MS-PBEl run on Sn2PbCd2S5 [C2/m] (remark: doubtful: it includes the strain energy of another functional's geometry) finished: energy relative to the composition-weighted average of Pb3Cd2S5 and Sn3Cd2S5 in their C2/m forms = -0.633 meV/atom